First-principles data

With MACE-MPA-0 (machine-learned potential), we obtain for orthorhombic AlNi₂B₂ (Cmmm) a GH of 62.52 GPa, an aggregate Young's modulus Y (VRH) of 169.0 GPa, a Poisson's ratio νH in the Hill approximation of 0.351, a longitudinal acoustic velocity (polycrystalline average) of 6.773 km/s, an isotropic aggregate VS of 3.243 km/s and a Debye temperature from elastic constants of 516.8 K.

With SevenNet-l3i5 (machine-learned potential), we obtain for tetragonal Hg₄ZnSe₂Te₃ (I4̄m2) a GH of 12.70 GPa, an aggregate Young's modulus Y (VRH) of 34.40 GPa, an elastic stiffness constant C11 of 62.25 GPa, an elastic stiffness constant C12 of 21.47 GPa, an elastic stiffness constant C13 of 34.27 GPa and an elastic stiffness constant C33 of 48.30 GPa.

With PBEsol, we obtain for tetragonal InPd₂Zr₂As (I4̄2d) a GH of 53.56 GPa, an aggregate Young's modulus Y (VRH) of 141.7 GPa, an elastic stiffness constant C11 of 191.1 GPa, an elastic stiffness constant C12 of 101.9 GPa and an elastic stiffness constant C13 of 106.9 GPa.

Calculations on trigonal ZnCoSr₂O₂Te₂ (P3m1) with MACE-MPA-0 (machine-learned potential) yield a GH of 22.15 GPa, an aggregate Young's modulus Y (VRH) of 57.48 GPa, an elastic stiffness constant C11 of 80.58 GPa, an elastic stiffness constant C12 of 39.73 GPa, an elastic stiffness constant C13 of 26.69 GPa and an elastic stiffness constant C33 of 79.51 GPa.

With PET-OMat-S (machine-learned potential), we obtain for monoclinic ordered Hf₂.₅Ti₁.₅Ta₃ (Pm) a GH of 33.57 GPa, an aggregate Young's modulus Y (VRH) of 92.66 GPa, a Poisson's ratio νH in the Hill approximation of 0.380, a longitudinal acoustic velocity (polycrystalline average) of 3.667 km/s, an isotropic aggregate VS of 1.612 km/s and a Debye temperature from elastic constants of 201.4 K.

With r2SCAN, we obtain for MoTiSiC3 (P3m1) (remark: doubtful: the cell is unstable against strain in DFT) a GH of 39.24 GPa, an aggregate Young's modulus Y (VRH) of 110.7 GPa, an elastic stiffness constant C11 of 328.8 GPa, an elastic stiffness constant C12 of 155.8 GPa, an elastic stiffness constant C13 of 121.9 GPa and an elastic stiffness constant C33 of 390.8 GPa.

Calculations on tetragonal MnGe₂ (I4/mmm) with HISS (remark: doubtful) yield a GH of 23.38 GPa, an aggregate Young's modulus Y (VRH) of 62.29 GPa, an elastic stiffness constant C11 of 84.17 GPa, an elastic stiffness constant C12 of 37.13 GPa, an elastic stiffness constant C13 of 53.55 GPa and an elastic stiffness constant C33 of 116.7 GPa.

With SevenNet-0 (machine-learned potential), we obtain for tetragonal CuAg₂Co (P4/mmm) a GH of 26.42 GPa, an aggregate Young's modulus Y (VRH) of 72.80 GPa, an elastic stiffness constant C11 of 168.1 GPa, an elastic stiffness constant C12 of 54.02 GPa, an elastic stiffness constant C13 of 83.86 GPa and an elastic stiffness constant C33 of 117.1 GPa.

With MACE-MPA-0 (machine-learned potential), we obtain for tetragonal InFe₂Nb₂ (P4/mbm) a GH of 59.92 GPa, an aggregate Young's modulus Y (VRH) of 157.6 GPa, an elastic stiffness constant C11 of 215.6 GPa, an elastic stiffness constant C12 of 117.4 GPa, an elastic stiffness constant C13 of 108.1 GPa and an elastic stiffness constant C33 of 185.8 GPa.

With optB88-vdW, we obtain for rhombohedral SrBaPCl (R3m) a GH of 20.03 GPa, an aggregate Young's modulus Y (VRH) of 50.38 GPa, an elastic stiffness constant C11 of 66.19 GPa, an elastic stiffness constant C12 of 20.67 GPa and an elastic stiffness constant C13 of 24.23 GPa.

With MACE-MPA-0 (machine-learned potential), we obtain for rhombohedral In₄Ni₂Co (R3̄m) a GH of 23.83 GPa, an aggregate Young's modulus Y (VRH) of 64.33 GPa, an elastic stiffness constant C11 of 98.74 GPa, an elastic stiffness constant C12 of 63.83 GPa, an elastic stiffness constant C13 of 56.08 GPa and an elastic stiffness constant C33 of 95.07 GPa.

Calculations on orthorhombic SnIr₆Hf (Amm2) with PET-MAD-S 1.6 (machine-learned potential) yield a GH of 145.0 GPa, an aggregate Young's modulus Y (VRH) of 365.7 GPa, a largest normal-mode wavenumber at the simulation cell's Brillouin-zone center of 201.1 cm^-1, an energy difference ΔE with respect to the P4/mmm ordered configuration of 2.022 meV per atom, a Poisson's ratio νH in the Hill approximation of 0.261 and a longitudinal acoustic velocity (polycrystalline average) of 4.784 km/s.

Calculations on tetragonal AuVZr₂ (P4/mmm) with MACE-MPA-0 (machine-learned potential) yield a GH of 30.85 GPa, an aggregate Young's modulus Y (VRH) of 83.39 GPa, an elastic stiffness constant C11 of 154.0 GPa, an elastic stiffness constant C12 of 74.92 GPa, an elastic stiffness constant C13 of 80.00 GPa and an elastic stiffness constant C33 of 94.24 GPa.

With PET-OMAD-S (machine-learned potential), we obtain for CaY3Ga8 (R3m) a GH of 48.18 GPa, an aggregate Young's modulus Y (VRH) of 116.9 GPa, an elastic stiffness constant C11 of 130.8 GPa, an elastic stiffness constant C12 of 35.15 GPa, an elastic stiffness constant C13 of 37.30 GPa and an elastic stiffness constant C33 of 129.3 GPa.

With PET-OMat-S (machine-learned potential), we obtain for tetragonal BiAgCa (P4/nmm) a GH of 15.32 GPa, an aggregate Young's modulus Y (VRH) of 40.60 GPa, an elastic stiffness constant C11 of 69.00 GPa, an elastic stiffness constant C12 of 13.62 GPa, an elastic stiffness constant C13 of 30.67 GPa and an elastic stiffness constant C33 of 62.12 GPa.

Calculations on ScNb3C2P2 (P3m1) with MACE-MPA-0 (machine-learned potential) yield a GH of 110.8 GPa, an aggregate Young's modulus Y (VRH) of 280.5 GPa, an elastic stiffness constant C11 of 318.8 GPa, an elastic stiffness constant C12 of 107.4 GPa, an elastic stiffness constant C13 of 152.7 GPa and an elastic stiffness constant C33 of 345.4 GPa.

With MACE-MPA-0 (machine-learned potential), we obtain for FeRhPd (P4/nmm) a GH of 74.92 GPa, an aggregate Young's modulus Y (VRH) of 197.2 GPa, an elastic stiffness constant C11 of 302.5 GPa, an elastic stiffness constant C12 of 67.35 GPa, an elastic stiffness constant C13 of 152.8 GPa and an elastic stiffness constant C33 of 268.6 GPa.

With rigid-ion Morse (force field), we obtain for CaZn2O3 (Immm) a GH of 60.73 GPa, an aggregate Young's modulus Y (VRH) of 159.2 GPa, a Poisson's ratio νH in the Hill approximation of 0.310, a longitudinal acoustic velocity (polycrystalline average) of 6.365 km/s, an isotropic aggregate VS of 3.339 km/s and a Debye temperature from elastic constants of 498.2 K.

Calculations on Pt2Te (P63/mmc) with SevenNet-l3i5 (machine-learned potential) yield a GH of 30.48 GPa, an aggregate Young's modulus Y (VRH) of 85.48 GPa, an elastic stiffness constant C11 of 182.8 GPa, an elastic stiffness constant C12 of 136.2 GPa, an elastic stiffness constant C13 of 122.6 GPa and an elastic stiffness constant C33 of 181.7 GPa.

Calculations on FrRbNaSb (P-3m1) with PET-MAD-S 1.6+D3(BJ) (machine-learned potential) yield a GH of 8.06 GPa, an aggregate Young's modulus Y (VRH) of 20.17 GPa, an elastic stiffness constant C11 of 25.80 GPa, an elastic stiffness constant C12 of 8.47 GPa, an elastic stiffness constant C13 of 9.02 GPa and an elastic stiffness constant C33 of 18.60 GPa.

Calculations on Mg2NbO3 (P-3m1) with PET-OMat-S (machine-learned potential) yield a GH of 130.5 GPa, an aggregate Young's modulus Y (VRH) of 317.5 GPa, an elastic stiffness constant C11 of 356.1 GPa, an elastic stiffness constant C12 of 125.6 GPa, an elastic stiffness constant C13 of 80.90 GPa and an elastic stiffness constant C33 of 390.6 GPa.

Calculations on orthorhombic In₂B₂As₃Bi (Fmm2) with PET-OMat-S (machine-learned potential) yield a GH of 12.03 GPa, an aggregate Young's modulus Y (VRH) of 33.81 GPa, a Poisson's ratio νH in the Hill approximation of 0.405, a longitudinal acoustic velocity (polycrystalline average) of 3.476 km/s, an isotropic aggregate VS of 1.389 km/s and a Debye temperature from elastic constants of 165.2 K.

With PET-MAD-S 1.6 (machine-learned potential), we obtain for rhombohedral Zn₃N₂ (R3̄c) a GH of 49.40 GPa, an aggregate Young's modulus Y (VRH) of 133.8 GPa, an elastic stiffness constant C11 of 264.4 GPa, an elastic stiffness constant C12 of 116.5 GPa, an elastic stiffness constant C13 of 109.6 GPa and an elastic stiffness constant C33 of 195.8 GPa.

With MACE-MPA-0 (machine-learned potential), we obtain for trigonal YIn₃Sc₂Sb₆ (P3m1) a GH of 20.38 GPa, an aggregate Young's modulus Y (VRH) of 53.93 GPa, an elastic stiffness constant C11 of 77.07 GPa, an elastic stiffness constant C12 of 30.88 GPa, an elastic stiffness constant C13 of 42.43 GPa and an elastic stiffness constant C33 of 72.58 GPa.

With MACE-MPA-0 (machine-learned potential), we obtain for orthorhombic AlMn₂WB₄ (Pmmm) a GH of 146.7 GPa, an aggregate Young's modulus Y (VRH) of 364.9 GPa, a Poisson's ratio νH in the Hill approximation of 0.243, a longitudinal acoustic velocity (polycrystalline average) of 7.192 km/s, an isotropic aggregate VS of 4.189 km/s and a Debye temperature from elastic constants of 664.3 K.

With PET-OMat-S+D3(BJ) (machine-learned potential), we obtain for trigonal Zr₂Hf₃SSe₉ (P3m1) a GH of 28.29 GPa, an aggregate Young's modulus Y (VRH) of 68.74 GPa, an elastic stiffness constant C11 of 118.6 GPa, an elastic stiffness constant C12 of 26.56 GPa, an elastic stiffness constant C13 of 12.85 GPa and an elastic stiffness constant C33 of 52.14 GPa.

Calculations on cubic MoSrBa₂O₆ (Fm3̄m) with r2SCAN yield a GH of 41.54 GPa, an aggregate Young's modulus Y (VRH) of 111.2 GPa, an elastic stiffness constant C11 of 238.5 GPa, an elastic stiffness constant C12 of 53.05 GPa and an elastic stiffness constant C44 of 22.61 GPa.

With PBEsol, we obtain for PbGeS2 (P4/mmm) a GH of 38.85 GPa, an aggregate Young's modulus Y (VRH) of 97.11 GPa, an elastic stiffness constant C11 of 113.8 GPa, an elastic stiffness constant C12 of 66.31 GPa, an elastic stiffness constant C13 of 13.37 GPa and an elastic stiffness constant C33 of 168.6 GPa.

Calculations on monoclinic CrMnB₈ (P2/m) with PET-OMat-S (machine-learned potential) yield a GH of 233.1 GPa, an aggregate Young's modulus Y (VRH) of 539.6 GPa, a Poisson's ratio νH in the Hill approximation of 0.158, a longitudinal acoustic velocity (polycrystalline average) of 11.39 km/s, an isotropic aggregate VS of 7.260 km/s and a Debye temperature from elastic constants of 1227 K.

Calculations on rhombohedral AlGa₃BN₅ (R3m) with PBEsol (remark: doubtful: the cell is unstable against strain in DFT) yield a GH of 60.06 GPa, an aggregate Young's modulus Y (VRH) of 164.4 GPa, an elastic stiffness constant C11 of 268.5 GPa, an elastic stiffness constant C12 of 226.0 GPa, an elastic stiffness constant C13 of 102.0 GPa and an elastic stiffness constant C33 of 486.2 GPa.

Calculations on monoclinic FeLi₂Br₅ (Cm) with MACE-MPA-0 (machine-learned potential) yield a GH of 6.08 GPa, an aggregate Young's modulus Y (VRH) of 14.45 GPa, a largest normal-mode wavenumber at the simulation cell's Brillouin-zone center of 325.9 cm^-1, a Poisson's ratio νH in the Hill approximation of 0.189, a longitudinal acoustic velocity (polycrystalline average) of 2.206 km/s and an isotropic aggregate VS of 1.366 km/s.

With SevenNet-0 (machine-learned potential), we obtain for orthorhombic GaCuS₂ (Ima2) a GH of 24.55 GPa, an aggregate Young's modulus Y (VRH) of 65.63 GPa, a largest normal-mode wavenumber at the simulation cell's Brillouin-zone center of 353.4 cm^-1, an energy difference ΔE with respect to the P4̄m2 ordered configuration of 38.07 meV per atom, a Poisson's ratio νH in the Hill approximation of 0.337 and a longitudinal acoustic velocity (polycrystalline average) of 4.838 km/s.